DFT results

compound & case & method & remark & result \\
\hline
methyl-functionalized amorphous SiO$_{2}$ (model of SiOCH) with 2.8 Si-CH$_{3}$/nm² and 1.4 OH/nm² & reaction Ru(tmm)(CO)3 → Ru(tmm)(CO)2* + CO (Ru(tmm)(CO)3 = tricarbonyl(trimethylenemethane)ruthenium) at a full inhibitor layer of (tert-butyl)(dimethylamino)dimethylsilane (bound by SiMe2(tBu)(NMe2) + H* → SiC6H15* + C2H7N; 0.7 per nm²), 1.45 nm² surface unit cell & rev-vdW-DF2//r2SCAN+rVV10 & not checked against measurements; one patch of a glass that a learned potential made; the slab may have a lower form & overall reaction energy, separated reactants to separated products 1.47 eV \\
bare (110) face of tungsten & reaction C7H18NO2Si* → C3H8N* + C4H10O2Si* at a full inhibitor layer of (3-aminopropyl)triethoxysilane (bound by APTES → SiC7H18NO2* + C2H5O*; 1.3 per nm²), 1.48 nm² surface unit cell & r2SCAN+rVV10 & - & Bader charge of the reacting N atom at the transition state -1.14 e; Bader charge of the reacting C atom at the transition state -0.43 e; Bader charge of the reacting Si atom at the transition state 1.51 e \\
bare (110) face of tantalum & inhibitor layer of butanethiol (bound by BuSH → C4H9S* + ½ H2), 1.23 nm² supercell, coverage of 0.8 molecules/nm² & r2SCAN+rVV10 & - & work function φ 4.16 eV \\
amorphous Si3N4 with 4.3 NH2 and 4.3 NH per nm², carrying the product of Ru(PhEt)(Et-chd) → Ru(PhEt)* + Et-chd & reaction Ru(PhEt)* + H2 → Ru(PhEt)(H2) (which leaves the surface, with the co-reactant's H-H bond parted), surface cell area 1.16 nm², p = 10 Pa & transition-state theory on HSE06-D3(BJ)//r2SCAN+rVV10 & not checked against measurements; a higher saddle may lie on the way; a lower path may exist; a spin crossing wasn't calculated; an upper limit; its edge-sharing tetrahedra may be unusually reactive; its electronic state is in doubt; one patch of a glass that a learned potential made; the precursor's own reaction is doubtful; the reference surface relaxed to a lower form; the slab has a lower form; the surface rearranged as it relaxed & log10 of the rate constant of the reverse reaction in s⁻¹ at 250 °C 7.0; log10 of the reactive sticking probability at 250 °C -5.8 \\
TiN(111), with a full layer of O in the places of the next N, and H on one O in three, carrying the product of O-H* + CoCp(CO)2 → O-Co(CO)2* + CpH & reaction Co(CO)2* + H2 → Co(CO)(H2)* + CO, surface cell area 0.93 nm², p = 10 Pa & transition-state theory on r2SCAN+rVV10 & not checked against measurements; the precursor's own reaction is doubtful & log10 of the rate constant of the reverse reaction in s⁻¹ at 250 °C 11.5; Arrhenius activation energy for product desorption into the gas phase at 250 °C 0.24 eV; log10 of the pre-exponential factor for product desorption in s⁻¹ at 250 °C 14.3; 250 °C desorption rate constant of the gaseous product, as log10(k/s⁻¹) 12.1; log10 of the reactive sticking probability at 250 °C -15.2 \\
bare (111) face of copper & HfCl4 adsorbed on a full inhibitor layer of FC6H4NH2 (bound by FC6H4NH2 → C6H5NF* + ½ H2; 5.4 per nm²), surface cell area 1.48 nm², p = 10 Pa & transition-state theory on optB88-vdW//r2SCAN+rVV10 & not checked against measurements; with estimated vibrations & log10 θ$_{eq}$ of the intact molecule at 250 °C, neglecting reactions -7.9 \\
amorphous HfO$_{2}$ with 6.7 OH/nm² & reaction O-H* + HfCl4 → O-HfCl3* + HCl at a full inhibitor layer of p-toluidine (bound by toluidine + OH* → C7H8N* + H2O; 4.2 per nm²), surface cell area 1.19 nm², p = 10 Pa & transition-state theory on HSE06-D3(BJ)//r2SCAN+rVV10 & not checked against measurements; an unconfirmed saddle; one patch of a glass that a learned potential made; other bonds change too; with estimated vibrations & log10(r$_{net}$ / s⁻¹) per site at 150 °C, competing reactions neglected -13.7; log10(r$_{net}$ / s⁻¹) per site at 250 °C, competing reactions neglected -11.3; log10(r$_{net}$ / s⁻¹) per site at 350 °C, competing reactions neglected -9.7 \\
bare Ru(0001) & HfCl4 adsorbed on a full inhibitor layer of benzenethiol (bound by PhSH → C6H5S* + ½ H2; 1.9 per nm²), less one molecule per cell,, 1.57 nm² cell & r2SCAN+rVV10 & not checked against measurements & adsorption energy of the intact molecule, negative when bound -2.97 eV \\
bare (110) face of molybdenum & reaction [C5H7O2]* + MoF6 → F* + [C5H7O2]MoF5* at a full inhibitor layer of acetylacetone (enol) (bound by Hacac → C5H7O2* + ½ H2; 3.3 per nm²), surface cell area 1.54 nm², p = 10 Pa & transition-state theory on optB88-vdW//r2SCAN+rVV10 & not checked against measurements; each molecule is taken to wait as the bound ion; the adsorbed precursor is ionized, so this holds only at about one per cell; the product can fall back, so it assumes a further step that takes 1 s; with estimated vibrations & log10(r$_{net}$ / s⁻¹) per site at 250 °C, competing reactions neglected -15.4; log10(r$_{net}$ / s⁻¹) per site at 400 °C, competing reactions neglected -9.8; log10(r$_{net}$ / s⁻¹) per site at 550 °C, competing reactions neglected -8.4 \\
bare cubic TaN(100), distorted & MoO2Cl2 adsorbed on a full inhibitor layer of pyridine (bound by pyridine → C5H4N* + ½ H2; 5.2 per nm²), less one molecule per cell,, 1.54 nm² surface unit cell & transition-state theory on r2SCAN+rVV10 & not checked against measurements; the ideal slab's distortion is peculiar to this cell; with estimated vibrations & Arrhenius E$_{a}$ for molecular desorption at 400 °C 3.57 eV; log10 of the prefactor of molecular desorption in s⁻¹ at 400 °C 19.8; common logarithm of k$_{des}$ in s⁻¹ for the molecularly adsorbed species leaving intact at 250 °C -14.7; common logarithm of k$_{des}$ in s⁻¹ for the molecularly adsorbed species leaving intact at 400 °C -7.0; common logarithm of k$_{des}$ in s⁻¹ for the molecularly adsorbed species leaving intact at 550 °C -2.1 \\
dimerized Si(100)-(2×1) surface saturated with one Cl atom per dimer atom & reaction Hf(NEtMe)4 → Hf(NEtMe)3* + NEtMe* (opening one of the surface's Si-Si bonds; Hf(NEtMe)4 = tetrakis(ethylmethylamido)hafnium), 1.18 nm² surface unit cell & r2SCAN+rVV10 & this method missed its lab check on barriers; a higher saddle may lie on the way; a lower path may exist; an electron probably moves on adsorption; crowded by its periodic images & activation barrier from the adsorbed state 3.21 eV \\
OH-terminated a-MoO$_{3}$ (4.1 OH/nm²) as a model for molybdenum native oxide & reaction O-H* + Hf(NMe2)4 → O-Hf(NMe2)3* + HNMe2 (Hf(NMe2)4 = tetrakis(dimethylamido)hafnium) at a full inhibitor layer of bis(dimethylamino)dimethylsilane (bound by SiMe2(NMe2)2 + H* → SiC4H12N* + C2H7N; 2.0 per nm²), 1.46 nm² surface unit cell & rev-vdW-DF2//r2SCAN+rVV10 & not checked against measurements; one patch of a glass that a learned potential made & ΔE$_{rxn}$ (separated reactants → adsorbed products) -1.60 eV; overall reaction energy, separated reactants to separated products -0.67 eV \\
amorphous WO3 with 4.1 OH per nm² (a model of tungsten's native oxide), carrying the product of O-H* + Mo(NMe2)4 → O-Mo(NMe2)3* + HNMe2 & H2 adsorbed, 1.46 nm² surface unit cell & rev-vdW-DF2//r2SCAN+rVV10 & not checked against measurements; one patch of a glass that a learned potential made; the precursor's own reaction is doubtful & adsorption energy of the intact molecule, negative when bound -0.07 eV \\
amorphous Al$_{2}$O$_{3}$ with 7.2 OH/nm² & reaction [C6H6N]* + MoO2Br2 → Br* + [C6H6N]MoO2Br at a full inhibitor layer of aniline (bound by aniline + OH* → C6H6N* + H2O; 4.5 per nm²), surface cell area 1.11 nm², p = 10 Pa & transition-state theory on optB88-vdW//r2SCAN+rVV10 & not checked against measurements; from a constrained structure, not a true saddle; one patch of a glass that a learned potential made; the slab has a lower form; the top may be a constrained point on the way into the layer; with estimated vibrations & log10 of the forward rate constant from the adsorbed state (s⁻¹) at 400 °C -0.2 \\
bare (111) face of platinum & tetrakis(dimethylamido)hafnium adsorbed on a full inhibitor layer of butylphosphonic acid (bound by BuPO3H2 → PC4H10O3* + ½ H2; 4.8 per nm²), 1.67 nm² surface unit cell & transition-state theory on rev-vdW-DF2//r2SCAN+rVV10 & not checked against measurements; with estimated vibrations & Arrhenius E$_{a}$ for molecular desorption at 250 °C 1.04 eV; common logarithm of k$_{des}$ in s⁻¹ for the molecularly adsorbed species leaving intact at 150 °C 10.5; common logarithm of k$_{des}$ in s⁻¹ for the molecularly adsorbed species leaving intact at 250 °C 12.9 \\
hydroxylated monoclinic ZrO2(-111), with 4.5 bridging OH per nm², carrying the product of O-H* + Ru(dmpd)2 → O-Ru(dmpd)* + Hdmpd & reaction Ru(dmpd)* + H2 → RuH* + Hdmpd, 1.33 nm² surface unit cell & ωB97M-V//r2SCAN+rVV10 & not checked against measurements; includes a rearrangement of the surface; the precursor's own reaction is doubtful & activation barrier from the adsorbed state 1.02 eV \\